Simulation summary

* AlInP₂ in I4̄2d, No. 122, (110) surface, 4.0 Å film: PET-MAD-S 1.6 (machine-learned potential) γ_surf 0.71 J/m^2
* AgCu₂Sb₂Sr in P3̄m1, No. 164, (101̄0) surface, 15.2 Å film: r2SCAN+SOC (remark: doubtful: it includes the strain energy of another functional's geometry) γ_surf 0.73 J/m^2
* Sn₃Y₅ in I4/mcm, No. 140, (101) surface, 10.8 Å film: PBEsol γ_surf 1.06 J/m^2
* AuMgZn₂ in I4̄m2, No. 119, (100) surface, 10.1 Å film: PBEsol γ_surf 1.07 J/m^2